First-principles data

DFT-PBEsol predicts that a (11-20) slab of HCdOCl (P63mc, No. 186) (slab thickness = 3.7 Å) has a surface energy γ of 0.32 J/m^2.

revPBE gives a (111) slab of α-iron (slab thickness = 8.1 Å) (remark: doubtful: it includes the strain energy of another functional's geometry) a surface energy γ of 2.58 J/m^2. Experimentally, Fe (δ, Im-3m) has a mean surface energy of 2.22 J/m² (high temperature, printed temperature unit doubtful).

DFT-r2SCAN predicts that a (001) slab of W2MoSi6 (C222, No. 21) (slab thickness = 19.8 Å) has a surface energy γ of 2.10 J/m^2.

DFT-PBE predicts that a (001) slab of HfMoSi (Pnma, No. 62) (slab thickness = 4.1 Å) has a surface energy γ of 2.44 J/m^2.

SevenNet-l3i5 (machine-learned potential) gives a (001) slab of β-GaAlO3 (slab thickness = 11.0 Å) a surface energy γ of 1.87 J/m^2.

DFT-PBE predicts that a (100) slab of AuPS4 (I-4, No. 82) (slab thickness = 16.4 Å) has a surface energy γ of -0.27 J/m^2.

PET-OMAD-S (machine-learned potential) predicts that a (100) slab of ordered Hf0.5Zr0.5C (P4/nmm, No. 129) (slab thickness = 8.2 Å) has a surface energy γ of 3.57 J/m^2.

TPSS gives a (110) slab of ordered PbTe0.5S0.5 (P4/mmm, No. 123) (slab thickness = 6.3 Å) (remark: doubtful: it includes the strain energy of another functional's geometry) a surface energy γ of 0.07 J/m^2.

DFT-PBEsol predicts that a (10-10) slab of wurtzite zinc telluride (P63mc, No. 186) (slab thickness = 14.8 Å) has a surface energy γ of 0.30 J/m^2. In the lab, ZnTe (F-43m) shows a surface energy of 0.56 J/m² ((110) face, fracture energy, fracture experiments).

DFT-r2SCAN gives a (110) slab of fluorite-type lanthanum dihydride (slab thickness = 7.9 Å) (remark: doubtful: it includes the strain energy of another functional's geometry) a surface energy γ of 0.93 J/m^2.

MACE-MPA-0 (machine-learned potential) predicts that a (100) slab of ordered Ga0.2Al0.8Sb (Imm2, No. 44) (slab thickness = 4.4 Å) has a surface energy γ of 0.45 J/m^2.

DFT (LDA) predicts that a (110) slab of TiNbRu2 (P4/mmm, No. 123) (slab thickness = 8.6 Å) (remark: doubtful: it includes the strain energy of another functional's geometry) has a surface energy γ of 2.71 J/m^2.

PBE+D3(BJ) gives a (100) slab of MgZn2O3 (C2/m, No. 12) (slab thickness = 4.5 Å) (remark: doubtful: it includes the strain energy of another functional's geometry) a surface energy γ of 2.25 J/m^2.

DFT-PBEsol predicts that the (110) surface of MnFePtCo (P4mm) (6.0 Å film) has a surface energy γ of 2.30 J/m^2.

DFT-PBEsol predicts that a (11-20) slab of calcium magnesium silicide (CaMgSi) (P-6m2, No. 187) (slab thickness = 4.6 Å) has a surface energy γ of 0.84 J/m^2.

MACE-MPA-0 (machine-learned potential) predicts that a (11-20) slab of layered LiTiO2 (slab thickness = 5.8 Å) has a surface energy γ of 1.20 J/m^2.

r²SCAN+rVV10 gives a (100) slab of VTaO4 (I-4m2, No. 119) (slab thickness = 7.7 Å) (remark: doubtful: it includes the strain energy of another functional's geometry) a surface energy γ of 1.18 J/m^2.

DFT-PBEsol gives a (10-10) slab of RhCo (R-3m, No. 166) (slab thickness = 6.1 Å) (remark: doubtful: it includes the strain energy of another functional's geometry) a surface energy γ of 2.60 J/m^2.

optB88-vdW gives a (010) slab of orthorhombic platinum silicide (slab thickness = 9.0 Å) (remark: doubtful: it includes the strain energy of another functional's geometry) a surface energy γ of 1.58 J/m^2.

revPBE gives a (100) slab of NaCuSe (P4/nmm, No. 129) (slab thickness = 6.0 Å) (remark: doubtful: it includes the strain energy of another functional's geometry) a surface energy γ of 0.25 J/m^2.

CHGNet 0.3.0 (machine-learned potential) gives a (11-20) slab of ordered Sn0.5Ge0.5S0.5Te0.5 (R3m, No. 160) (slab thickness = 4.2 Å) a surface energy γ of 0.06 J/m^2.

PW91 predicts that a (10-10) slab of germanium telluride (GeTe) (P63/mmc, No. 194) (slab thickness = 11.0 Å) (remark: doubtful: it includes the strain energy of another functional's geometry) has a surface energy γ of 0.24 J/m^2.

WC gives a (110) slab of MnZn (Pm-3m, No. 221) (slab thickness = 8.3 Å) (remark: doubtful: it includes the strain energy of another functional's geometry) a surface energy γ of 1.89 J/m^2.

DFT-PBE predicts that a (010) slab of RuNiGe2 (Pmn21, No. 31) (slab thickness = 11.3 Å) has a surface energy γ of 2.18 J/m^2.

PET-OMat-S (machine-learned potential) gives a (11-20) slab of CoCu (R-3m, No. 166) (slab thickness = 7.4 Å) a surface energy γ of 2.00 J/m^2.

PET-OMat-S (machine-learned potential) gives a (100) slab of GeHfO4 (Cmmm, No. 65) (slab thickness = 9.8 Å) a surface energy γ of 0.91 J/m^2.

MACE-MPA-0 (machine-learned potential) gives the (010) surface of V3Ga (Cmmm) (6.2 Å film) a surface energy γ of 1.84 J/m^2.

DFT-PBEsol predicts that the (001) surface of MnP-type PtGe (Pnma) (9.1 Å film) has a surface energy γ of 1.38 J/m^2.

DFT-PBE predicts that the (110) surface of δ′-Ti2N (I41/amd) (4.4 Å film) (remark: doubtful: it includes the strain energy of another functional's geometry) has a surface energy γ of 2.72 J/m^2.

DFT-PBE gives a (001) slab of Na4OBr2 (I4/mmm, No. 139) (slab thickness = 21.8 Å) a surface energy γ of 0.18 J/m^2.

DFT-PBE predicts that a (10-10) slab of Au5CuSn6 (P-3m1, No. 164) (slab thickness = 11.4 Å) has a surface energy γ of 0.59 J/m^2.

DFT-PBE gives a (100) slab of epsilon-Cu3Sn (Pmmn, No. 59) (slab thickness = 8.5 Å) (remark: doubtful: it includes the strain energy of another functional's geometry) a surface energy γ of 1.00 J/m^2.